Computed values

Ag2BaSnS4(010) [I222] with a RbDyS2(0001) [R-3m] overlayer was studied in r²SCAN+rVV10, where its ideal work of separation equals 0.240 J m⁻², its shortest nearest-neighbour distance across the interface equals 3.49 Å and its interface dipole equals -2.40 eV.
Within r²SCAN+rVV10 with HSE06 band edges, NbP(103) [I41md] on Au2O3(100) [Fdd2] (remark: this method failed a lab check: a barrier's change between two metals on one substrate) is found to have a Schottky barrier to the conduction band of 0.727 eV and a Schottky barrier to the valence band of 1.77 eV.
Within DFT-r2SCAN, intermetallic Fe3Pd4 (space group C2/m) is found to have a rigidity modulus of 50 GPa and a Young's modulus of 137 GPa.
Ta2Se3(10-1) [P21/m] with a WP2(111) [Cmc21] overlayer, fit 2 was studied in r²SCAN+rVV10, where its ideal work of separation equals 0.815 J m⁻², its shortest nearest-neighbour distance across the interface equals 2.46 Å and its Φ(WP2) − Φ(Ta2Se3) equals 0.0450 eV.
Within DFT-r2SCAN, the (113) facet of CuPSiZr (space group P4/nmm) is found to have an E_surf of 1.73 J m⁻².
CaGe2O5(10-1) [P-1] with a Ba4As2O(001) [I4/mmm] overlayer was studied in r²SCAN+rVV10, where its ideal work of separation equals 1.19 J m⁻², its shortest nearest-neighbour distance across the interface equals 2.00 Å and its interface dipole equals -2.96 eV.
ZnSe(110) [F-43m] covered by In6S7(100) [P21/m] was studied in r²SCAN+rVV10 with HSE06 band edges, where its hole barrier from In6S7 into ZnSe equals 0.894 eV and its electron barrier from ZnSe into In6S7 equals -0.742 eV.
Zr(10-11) [P63/mmc] on InAs(110) [F-43m], fit 2 was studied in r²SCAN+rVV10 with HSE06 band edges (remark: this method failed a lab check: a barrier's change between two metals on one substrate), where its Schottky barrier to the conduction band equals -0.395 eV and its Schottky barrier to the valence band equals 0.686 eV.
P63/mmc InGaO3(10-12) on R-3m AgInO2(01-12) was studied in r²SCAN+rVV10 with HSE06 band edges, where its hole barrier from InGaO3 into AgInO2 equals -1.35 eV and its electron barrier from AgInO2 into InGaO3 equals 0.329 eV.
Cu3VS4(100) [P-43m] covered by BaMoO4(112) [I41/a] was studied in r²SCAN+rVV10 with HSE06 band edges, where its hole barrier from BaMoO4 into Cu3VS4 equals -3.11 eV and its electron barrier from Cu3VS4 into BaMoO4 equals 0.417 eV.
Within r²SCAN+rVV10, TiN(100) [Fm-3m] with a ZrGe2(010) [Cmcm] overlayer is found to have an ideal work of separation of 1.71 J m⁻², a shortest nearest-neighbour distance across the interface of 2.16 Å and a Φ(ZrGe2) − Φ(TiN) of 0.891 eV.
Within r²SCAN+rVV10, GaN(110) [F-43m] with a Zr5Ge3(10-10) [P63/mcm] overlayer is found to have a shortest nearest-neighbour distance across the interface of 2.25 Å and an interface dipole of -0.522 eV.
Fm-3m Cs2GeF6(110) on Fm-3m SrCl2(110) was studied in r²SCAN+rVV10 with HSE06 band edges, where its hole barrier from Cs2GeF6 into SrCl2 equals -3.03 eV and its electron barrier from SrCl2 into Cs2GeF6 equals -0.884 eV.
Ag3PS4(010) [Pmn21] with a Ge2Sb2Te5(0001) [P-3m1] overlayer was studied in r²SCAN+rVV10, where its ideal work of separation equals 0.295 J m⁻², its shortest nearest-neighbour distance across the interface equals 2.95 Å and its interface dipole equals -0.414 eV.
LaB6(111) [Pm-3m] with a Mo3Te4(10-11) [R-3] overlayer, fit 2 was studied in r²SCAN+rVV10, where its ideal work of separation equals 0.772 J m⁻², its shortest nearest-neighbour distance across the interface equals 2.26 Å and its Φ(Mo3Te4) − Φ(LaB6) equals 1.14 eV.
R-3 ZnTiO3(0001) on P-3m1 ZrS2(0001) was studied in r²SCAN+rVV10, where its ideal work of separation equals 0.487 J m⁻², its shortest nearest-neighbour distance across the interface equals 2.51 Å and its interface dipole equals 0.460 eV.
Within DFT-r2SCAN, ε-Au3In is found to have a theoretical density of 15.93 g/cm^3, a ΔE vs. competing phases of 1 meV per atom, a cohesion energy of 3.31 eV atom⁻¹ and a DOS(E_F) of 0.31 per eV per atom.
Pm-3m HoMg(111) on P63/mmc Ru(0001) was studied in r²SCAN+rVV10, where its ideal work of separation equals 3.46 J m⁻², its shortest nearest-neighbour distance across the interface equals 2.66 Å and its Φ(HoMg) − Φ(Ru) equals -2.26 eV.
Within r²SCAN+rVV10 with HSE06 band edges, BaBr2(100) [Pnma] covered by ZrGeO4(001) [I41/a] is found to have a hole barrier from ZrGeO4 into BaBr2 of -1.43 eV and an electron barrier from BaBr2 into ZrGeO4 of -0.799 eV.
CoGe(001) [C2/m] on BaSiN2(010) [Cmce] was studied in r²SCAN+rVV10 with HSE06 band edges (remark: this method failed a lab check: a barrier's change between two metals on one substrate), where its Schottky barrier to the conduction band equals 2.77 eV and its Schottky barrier to the valence band equals 1.36 eV.
Within DFT-r2SCAN, the (10-10) facet of scandium iron silicide Sc2Fe3Si (space group P63/mmc) is found to have a vacuum work function of 3.69 eV.
Ba4As2O(001) [I4/mmm] with a Cu2ZnGeTe4(001) [I-4] overlayer was studied in r²SCAN+rVV10, where its ideal work of separation equals 1.02 J m⁻², its shortest nearest-neighbour distance across the interface equals 2.35 Å and its interface dipole equals 1.61 eV.
GaN(10-10) [P63mc] covered by Cu3NbS4(110) [P-43m], fit 2 was studied in r²SCAN+rVV10 with HSE06 band edges, where its hole barrier from Cu3NbS4 into GaN equals 0.511 eV and its electron barrier from GaN into Cu3NbS4 equals -0.110 eV.
Within r²SCAN+rVV10 with HSE06 band edges, R-3m RbTbSe2(0001) on P63/mmc MoTe2(0001), fit 2 (remark: 4f levels left out) is found to have a hole barrier from RbTbSe2 into MoTe2 of 0.833 eV and an electron barrier from MoTe2 into RbTbSe2 of 2.16 eV.